Task: estimate the rev-vdW-DF2 result for HCHO(ads) → HCO(ads) + H(ads) on chd-precovered (1.9 nm⁻²) Ru(0001) (1.59 nm² cell, chd: 1,3-cyclohexadiene) (remark: this method missed its lab check on clean surfaces' barriers; the clean surface's cell may differ in width).
Answer: difference in gas-referenced transition-state energy between the covered and clean surfaces (covered − clean) -0.10 eV

Q: What does optB88-vdW//rev-vdW-DF2 give for the dissociation of adsorbed N2H4 into 2 adsorbed NH2 on Mo(110) with 1.7 preadsorbed C6H6 per nm² (surface cell area 1.75 nm²) (remark: the same calculation in rev-vdW-DF2 missed its lab check on clean surfaces' barriers; the clean surface's cell may differ in width)?
A: The difference in gas-referenced transition-state energy between the covered and clean surfaces (covered − clean) is 0.27 eV.